Computed values

Sn2GeZnSe4 (Pm, monoclinic) was studied in DFT (LDA), where its calculated band-gap energy equals 0.26 eV. Within DFT (LDA), TiVS2 (P312, trigonal) (remark: doubtful: it includes the strain energy of another functional's geometry) is found to have a formation enthalpy of -1.42 eV per atom.